DFT results

compound; symmetry; system; method; remark; result
NbMoPt₆; P6̄m2; -; WC; doubtful: it includes the strain energy of another functional's geometry; E_f -0.46 eV atom⁻¹
NiAs-type ScTe; P63/mmc; -; SCAN; doubtful: it includes the strain energy of another functional's geometry; E_f -1.28 eV atom⁻¹
calcium lanthanum sulfide; I4̄2d; (001) biaxial strain, ε = +2%; PBEsol; -; total (electronic + ionic) dielectric constant 21.8
CuSbF₂Br₂; Pmn2₁; -; SevenNet-l3i5+D3(BJ) (machine-learned potential); -; E_f -1.22 eV atom⁻¹
La₂FeAlO₆; Fm3̄m; -; WC; not the ground state; "density of states within about 0.2 eV of the Fermi energy 0.696 states/eV per atom; degree of spin polarisation around E_F -22.32 %; largest on-site spin moment 2.720 μ_B"
Co₂Ni₅Al₇; P2/m; (010) biaxial strain, ε = +1.2%; LDA; -; "unit cell dimension a 6.418 Å; cell length b 2.764 Å; lattice parameter c 9.109 Å; density 6.234 g/cc; average nearest-neighbor distance 2.449 Å; shortest center-to-vertex distance in the Al coordination polyhedron 2.437 Å"
ScGa₃O₆; Cm; biaxially strained by +3% in the (001) plane, cell otherwise fixed; PBEsol; -; m_e* 0.29 m_0
RhCoAl2; Fm-3m; -; PBEsol; -; "density 7.242 g/cc; average nearest-neighbor distance 2.524 Å; unit cell dimension a 5.828 Å; mean Rh-site bond distance (CN = 8) 2.524 Å"
ScGaN₂; P3m1; cell parameters taken from InGaN₂; MACE-MPA-0 (machine-learned potential); -; "G_H 44.98 GPa; Young's modulus (Voigt–Reuss–Hill average) 115.2 GPa; C11 162.9 GPa; C12 55.17 GPa; C13 46.21 GPa; C33 164.8 GPa"
indium monosulfide; P6₃mc; -; rSCAN; -; ⟨v_F⟩ 4.118 10⁵ m/s
Sr3HfTiO7; I4mm; -; PBEsol; -; directionally averaged hole effective mass (harmonic mean) 1.385 m_0
ZnMnTe2; Pmmm; -; PBEsol; -; "density of states within about 0.4 eV of the Fermi energy 0.305 states/eV per atom; largest on-site spin moment 3.927 μ_B"